DFT results

AuCu$_{4}$Si (No. 74) / r²SCAN / ⟨V$_{Bader}$⟩(Cu) 11.3 Å^3 / ⟨V$_{Bader}$⟩(Au) 18.4 Å^3 / ⟨V$_{Bader}$⟩(Si) 13.1 Å^3
triiron silicide (No. 71) / r²SCAN / ⟨V$_{Bader}$⟩(Fe) 10.9 Å^3 / ⟨V$_{Bader}$⟩(Si) 13.1 Å^3
BaCd$_{4}$Eu (No. 191) / r²SCAN / ⟨V$_{Bader}$⟩(Ba) 32.1 Å^3 / ⟨V$_{Bader}$⟩(Eu) 21.9 Å^3 / ⟨V$_{Bader}$⟩(Cd) 31.7 Å^3
AuCa$_{6}$NPd$_{2}$ (No. 14) / r²SCAN / ⟨V$_{Bader}$⟩(Ca) 15.7 Å^3 / ⟨V$_{Bader}$⟩(Pd) 45.0 Å^3 / ⟨V$_{Bader}$⟩(Au) 43.8 Å^3 / ⟨V$_{Bader}$⟩(N) 21.7 Å^3